Computed values

Compound & Case & Theory & Remark & Result \\
\hline
gaseous Sc(OMe)2 & name: dimethoxoscandium & ωB97M-V without VV10//ωB97X-D3(BJ) & - & magnitude of the dipole moment 0.09 D \\
the reaction CH3NC(CH3)NCH2* → CH3CNCH2* + CH3N* on Ni/Si-terminated NiSi(111) & - & rev-vdW-DF2 & the surface itself rearranges & stretched C-N bond length in the TS geometry (bond breaking) 1.89 Å; imaginary frequency of the transition state (magnitude, rigid slab) 306 cm⁻¹; Q_ads^TS (Bader, net) -2.69 e; ΔZPE‡ (forward) -0.09 eV \\
third transition state in the aqueous cleavage of the Ge-H bond of GeH3-H by OH⁻ & 3 further explicit waters, etchant at 1 mol/L, associative path; at this point: H transfer & ωB97M-V/SMD//B3LYP-D4 & - & net atomic charge of the germanium centre from intrinsic atomic orbitals 0.79 e; q_IAO(leaving H) -0.51 e \\
ZnO (P63mc) with S on 2.78% of the O sites (1.2×10²¹ cm⁻³) & periodic array of neutral dopants, at the undoped r2SCAN lattice, no spin-orbit coupling & HSE06 on r2SCAN geometries & not checked against measurements & number of free charge carriers in the host bands per impurity atom 0.00; theoretical host Eg without dopants 2.514 eV; energy separation of filled and empty bands in the doped crystal at the calculated k-points 2.414 eV \\
interstitial H₂ in amorphous Ga-Zn-O (Ga:Zn = 1:5) & mean over sites beside voids & HSE06 (relaxed in HSE06) + transition-state theory with r2SCAN prefactors & a learned potential made the glass; not checked against measurements & decimal logarithm of the per-second rate of the lowest-barrier step from H₂ to a metal-bonded H plus a hydroxyl group at 100 °C, charge 0 5.6; decimal logarithm of the per-second rate of the lowest-barrier step from H₂ to a metal-bonded H plus a hydroxyl group at 250 °C, charge 0 7.4; decimal logarithm of the per-second rate of the lowest-barrier step from H₂ to a metal-bonded H plus a hydroxyl group at 400 °C, charge 0 8.4 \\
aqueous cleavage of the Si-N bond of Si(OPO(OH)2)(OH)2-NHSiH3 (a cluster model of nitride in phosphoric acid) by HF2⁻ & 3 further explicit waters, etchant at 1 mol/L, associative path & ωB97M-V/C-PCM//B3LYP-D4 & this method missed its lab check & Gibbs free energy of the product complex relative to the separated reactants at 25 °C -68.2 kJ mol⁻¹ \\
Ir(111) with its terrace covered by 3.9 Cl per nm² & etch step *IrCl3 + *Cl → IrCl4(g) (the Ir is an adatom, and takes Cl from the terrace), 1.02 nm² cell & rev-vdW-DF2//r2SCAN+rVV10 & not checked against measurements; the open-shell product is less sure & energy change of reaction through to fully separated products 4.48 eV; desorption energy of the gaseous reaction product 4.17 eV; negative of the adsorption energy of the gaseous product in its most stable adsorbed form found 4.59 eV \\
5-cation-layer unsupported (101) slab of polar Pmn2_1 HfO₂ & indexed on a 3.4 × 5.1 × 3.8 Å cell, bare, faces named by its polarization as cut & r2SCAN on r2SCAN+rVV10 geometries & not checked against measurements & energy of the parent bulk crystal relative to the bulk monoclinic (P21/c) phase 125.0 meV per cation \\